Crystal; System; Functional; Remark; ¹⁷O quadrupole coupling constant (C_Q) [MHz]
a-InGaZnO₄ model prepared by cooling at 270 K/ps; "O atom (bonded to 1 In, 1 Ga and 2 Zn; 3.48 Å from the defect) at interstitial H (charge -1; as a hydroxyl; nearest metals Ga at 2.3 Å, Ga at 2.6 Å, In at 2.9 Å, Ga at 2.9 Å and Zn at 3.0 Å)"; LAK on r²SCAN geometries; "such values missed their lab check; a learned potential made the glass; metals trap two of the electrons, and in HSE06 such forms are almost never as stable as charge +1; includes a lasting rearrangement of the glass"; 2.36